Calculated properties

Within r2SCAN+U, La4FeGa3O12 (P-1) (at 600 K) is found to have a median mean free path of heat-carrying phonons of 16 nm, a median phonon group velocity (heat-carrying modes) of 3.0 km/s and a κ-weighted median phonon relaxation time of 5.2 ps.
Within r2SCAN, YVOSe2 (C2/m) (at 600 K) is found to have a median mean free path of heat-carrying phonons of 6.9 nm, a median phonon group velocity (heat-carrying modes) of 2.5 km/s and a κ-weighted median phonon relaxation time of 2.7 ps.
Within r2SCAN, RhSbS (Pca21) (at 300 K) is found to have a median mean free path of heat-carrying phonons of 130 nm, a median phonon group velocity (heat-carrying modes) of 2.9 km/s and a κ-weighted median phonon relaxation time of 38 ps.
La2CoMnO6 (lanthanum cobalt manganite) (R-3, #148) (temp. 600 K) was studied in r2SCAN+U, where its median mean free path of heat-carrying phonons equals 1.0 nm, its median phonon group velocity (heat-carrying modes) equals 2.3 km/s and its κ-weighted median phonon relaxation time equals 0.56 ps.
Within r2SCAN, VCoSi (F-43m, #216) (temp. 600 K) is found to have a median mean free path of heat-carrying phonons of 28 nm, a median phonon group velocity (heat-carrying modes) of 4.0 km/s and a κ-weighted median phonon relaxation time of 6.9 ps.
Within r2SCAN+rVV10, Ba3MnUS6 (R-3c, #167) (temp. 300 K) is found to have a median mean free path of heat-carrying phonons of 38 nm, a median phonon group velocity (heat-carrying modes) of 2.3 km/s and a κ-weighted median phonon relaxation time of 13 ps.
Within r2SCAN, Rb3P6N11 (P4132) (at 300 K) is found to have a median mean free path of heat-carrying phonons of 9.6 nm, a median phonon group velocity (heat-carrying modes) of 2.5 km/s and a κ-weighted median phonon relaxation time of 12 ps.
Within r2SCAN+rVV10, Sr2OI2 (Ibam, #72) (temp. 300 K) is found to have a median mean free path of heat-carrying phonons of 3.5 nm, a median phonon group velocity (heat-carrying modes) of 1.6 km/s and a κ-weighted median phonon relaxation time of 2.7 ps.